Calculations on F/O/W(110) (3.5 F nm⁻² adsorbed after ½ ML O in threefold hollows with 2×1 order) (1.13 nm^2 surface supercell) with r²SCAN+rVV10 (remark: from a provisional projection) yield an ICOHP(F-W), mean for added F bonded to 3 W of -1.93 eV and a mean F-W bond order (ICOBI) for added F bonded to 3 W of 0.20.